scalar-relativistic PBE0 run on an isolated pair of neutral Cr and Pb atoms, lowest electronic state found, relative to the separate atoms (remark: not checked against measurements) finished: interaction energy at a separation of 0.3 Å = 10857.9 eV, interaction energy at a separation of 0.35 Å = 7207.2 eV, interaction energy at a separation of 0.4 Å = 4917.8 eV, interaction energy at a separation of 0.45 Å = 3477.7 eV, interaction energy at a separation of 0.5 Å = 2529.4 eV, interaction energy at a separation of 0.6 Å = 1386.6 eV
a mean-field microkinetic model on optB88-vdW//rev-vdW-DF2 (worse than guessing on published processes) run on thermal ALD of RuSi on Ru/Si-terminated CsCl-type RuSi(110) from Ru(dmbd)(CO)3, then SiH2Cl2, doses: 10 Pa for 2 s then 100 Pa for 10 s, with 5 s purges, dmbd: 2,3-dimethylbutadiene (remark: this model missed its lab check; growth from the precursor alone may be false; the model has no sink for the precursor's carbon, so any that stays limits growth; some by-products' volatility is assumed; self-limited growth, off the film's composition, with solid SiC favoured) finished: net GPC (Ru, 300 °C) = 0.57 atoms/nm², net GPC (Si, 300 °C) = 0.85 atoms/nm²
RPBE//rev-vdW-DF2 run on reaction Al(CH3)(Cp)* → Al(Cp)* + CH3* on Al-terminated Al3Ti(110) finished: activation energy from the adsorbed reactant = 0.09 eV
transition-state theory on r²SCAN+rVV10 run on bare W(110) surface, (cyclopentadienyl)trimethoxohafnium adsorbed on a full inhibitor layer of acetylacetone (enol) (bound by Hacac → C5H7O2* + ½ H2; 2.7 per nm²), lateral cell area: 1.48 nm² (remark: not checked against measurements; with estimated vibrations) finished: Arrhenius desorption activation energy of the intact molecule at 250 °C = 0.55 eV, log10 of the prefactor of molecular desorption in s⁻¹ at 250 °C = 18.3, log10(k_des/s⁻¹) for molecular desorption at 150 °C = 11.7, log10(k_des/s⁻¹) for molecular desorption at 250 °C = 13.0